| formula | symmetry | system | theory | remark | result |
|---|---|---|---|---|---|
| TiNBr | R-3m | +0.75% biaxial strain in the (0001) plane | r2SCAN+D3(BJ) | - | hole mass (harmonic mean over directions) 1.212 m_e; energy relative to the unstrained cell 1.188 meV/atom; mean in-plane stress, positive in tension 1.713 GPa |
| tetragonal intermetallic Mn₃Pt | P4̄m2, no. 115 | - | WC | - | net moment 0.00 μB/atom |
| Sc3Pt2Ag | P4/mmm | - | HSE06 hybrid DFT | - | calculated band gap 0.00 eV |
| tetragonal tungsten iron gold nitride (WFe₂AuN) | P4/mmm, no. 123 | - | DFT (PBEsol) | not the ground state | energy of formation -0.05 eV/atom |